## NiAl2 (space group I4/mmm)
PBEsol results
formation energy per atom: -0.39 eV per atom